DFT results

DFT (LDA) gives Y:HfO2 in the antipolar Pbca phase, 6.25 cation% Y, with compensating V_O on 1.56% of O sites (epitaxially strained to the (111) plane of the polar phase at -3% biaxial strain, in its own lowest-energy orientation, single Hf30Y2O63 SQS) (remark: not checked against measurements) a smallest pseudocubic lattice constant of 4.933 angstrom, a pseudocubic lattice parameter b_pc, with a_pc ≤ b_pc ≤ c_pc of 4.974 angstrom and a longest pseudocubic lattice parameter of 5.118 angstrom. HSE06 ΔSCF on r²SCAN geometries predicts that a hydroxyl's O at interstitial H (charge -1; with two electrons trapped on metals) in amorphous In-Zn oxide (In:Zn = 5:1) (remark: a learned potential made the glass; without the cell's charged background, about 0.2 eV higher per unit of positive charge; most sites may ionize in a larger cell; some sites aren't minima in HSE06; most sites include a lasting rearrangement of the glass; most sites are probably less stable than at charge +1) has an O 1s XPS binding-energy shift from the element's mean in the defect-free film (29-site average) of 1.10 eV, a minimum ΔE_B(O 1s) over 29 sites, referenced to the mean for O in the defect-free film of 0.21 eV, an E_b(O 1s, highest of 29 sites) − E_b(O 1s, defect-free film mean) of 2.04 eV, an average O 1s binding energy of the 7 sites bonded to 2 In and 1 Zn minus the average for O in the defect-free film of 1.07 eV, a mean O 1s core-level binding-energy shift over the 12 sites bonded to 3 In (relative to the O mean in the defect-free film) of 1.34 eV and an average O 1s binding energy of the 4 sites bonded to 1 In and 1 Zn minus the average for O in the defect-free film of 0.93 eV. LAK on r²SCAN geometries predicts that an O atom (bonded to 2 In and 2 Zn; 3.06 Å from the defect) at interstitial H (charge -1; as a hydroxyl; nearest metals Zn at 2.2 Å, Zn at 2.4 Å, Zn at 2.5 Å, Zn at 2.5 Å and Zn at 2.6 Å) in amorphous In-Zn oxide (In:Zn = 1:2) (remark: such values missed their lab check; a learned potential made the glass; it may ionize in a larger cell; metals trap two of the electrons, and in HSE06 such forms are almost never as stable as charge +1; includes a lasting rearrangement of the glass) has a ¹⁷O quadrupolar coupling constant C_Q of -1.89 MHz. DFT-r2SCAN gives interstitial oxygen in amorphous indium gallium oxide (In:Ga = 2:1) (where the defect of charge 0 is a peroxide species, first O coordinated to Ga at 1.92 Å and In at 2.18 Å, second to In at 2.15 and 2.26 Å) (remark: a learned potential made the glass; not checked against measurements, and a related check on crystals missed; the RPA puts such levels lower in energy; one site in one model) a trap depth E_c − E_t (0/-2) of 0.67 eV. r²SCAN+rVV10 predicts that a surface Si atom (bonded to 4 Si; 1.9 Å below the adsorbate-free surface's top heavy atom; one of 2 alike) beside reacted InMe3 (split into CH3In (on Si) and 2 × CH3 (on Si)) on clean Si(111)(2×2), adatom–rest-atom model (surface concentration Γ = 0.65 nm⁻²) (remark: the real surface's full reconstruction is left out; other products may be lower) has a length of the shortest silicon–silicon bond of 2.35 angstrom and a longest Si-Si bond distance of 2.40 angstrom. rev-vdW-DF2 predicts that EtCp adsorbed on Si-terminated NiSi2(111) precovered with 15.6 Si per nm² (slab area 1.15 × 10⁻¹⁴ cm² per cell) has a net QTAIM charge on the adsorbate of -0.61 e, a change in work function due to adsorption of -0.54 eV and a largest harmonic frequency of the adsorbed species of 3120 cm^-1. rev-vdW-DF2 predicts that an ordered monolayer of the carboxylic acid C5H10O2 (R-COOH → RCOO* + ½ H2, R = butyl) on clean Re(0001) (packing density 5.08 molecules/nm², 1 per supercell) (remark: not checked against measurements) has an energy change per molecule on reaction of the gas with the uncoated surface (negative if energy is released) of -1.74 eV, a SAM formation energy per area vs the unfunctionalized surface and gas-phase precursor (favorable when negative) of -8.8 eV/nm² and a work function of the bare surface of 5.26 eV. optB88-vdW//rev-vdW-DF2 predicts that the reaction Rh(EtCp)(cod)* → Rh(cod)* + (EtCp)* on Rh(211) precovered with 1.1 (EtCp) per nm² (1.78 nm² cell, cod: 1,5-cyclooctadiene) (remark: the same calculation in rev-vdW-DF2 missed its lab check on clean surfaces' barriers; an adsorbate's ring lies on the surface, and has nearly left its metal) has an E_a from the adsorbed reactant of 0.36 eV.